crystal; space group; system; functional; remark; result
ordered Cd0.4Zn0.6Te; Cm, #8; -; HSE; -; "a-axis lattice constant 14.81 Å; b lattice parameter 4.448 Å; c-axis lattice parameter 10.93 Å"
YBiS; P4/nmm, #129; -; PET-OMat-S (machine-learned potential); -; cell volume per atom 26 A^3/atom
Cs3TaO4(100) slab; I-42m, #121; 6.1 Å thick; HSE; -; "average nearest-neighbor distance 2.261 Å; slab thickness between the outermost nuclei 5.532 Å; min. internuclear distance 1.849 Å"
Ca4PdAg(110) slab; P4/mcc, #124; 10.4 Å thick; mBEEF; doubtful: it includes the strain energy of another functional's geometry; surface energy σ 0.6 J/m2
Ag5Sn; Cmmm; (100) surface, 6.3 Å film; r²SCAN; -; work function 4.2 eV
TaFe4In; F-43m, #216; neutral antisite In on the Fe sublattice (In_Fe), cell size N_atoms = 24; MS-B86bl; -; "density of states within about 0.4 eV of the Fermi energy 0.646 states/eV per atom; spin polarization P close to the Fermi level -10.39 %; net magnetic moment of the simulation cell (spin only) 25.87 μB; largest atomic spin magnetic moment 2.003 μB"
Ti2NbSn; Cmcm; -; r²SCAN; -; ΔHf -0.4 eV atom⁻¹
Ti3Cr3CN5; P3m1, #156; substitutional P impurity at the N site (P_N) (site 1 of 5), site fraction 1/20; r²SCAN+rVV10; not the ground state; substitution energy 4.6 eV
Sr2Pd(100) slab; I4/mcm, #140; 11.1 Å thick; SCAN+rVV10; doubtful: it includes the strain energy of another functional's geometry; surface energy σ 0.4 J/m2
Zr2CuTe4; Fd-3m; -; vdW-DF3-opt2; -; density of states within about 0.4 eV of the Fermi energy 0.486 states/eV per atom
Ga7P3As4; R3, #146; -; DFT-LDA; -; "calculated largest spacing between adjacent energy levels near the Fermi level 0.892 eV; calculated HOMO-LUMO energy gap ΔEHL 0.892 eV"
Co2Ga2Ge(10-10) slab; P-3m1, #164; 6.8 Å thick; HISS+SOC; -; calculated electronic band gap 0.0 eV